Computed values

BaSr2Ru3O9 [Cmmm]
functional: PBE
volume: 13 Å³ per atom

Pb<sub>2</sub>C [#74]
functional: PBE
volume: 25 Å³ per atom